{"formula": "CoBr2Cl", "sg": "Cmcm", "xc": "PET-OMat-S (machine-learned potential)", "remark": "doubtful: it includes the strain energy of another functional's geometry", "mixing enthalpy with respect to P63/mcm CoCl₃ and P63/mcm CoBr₃ [meV atom⁻¹]": -3.136}